Simulation summary

When Ba3Co(CN)3 (space group #176) is calculated with r²SCAN with spin–orbit coupling, the r²SCAN energy gap with spin-orbit interaction is 0.79 eV.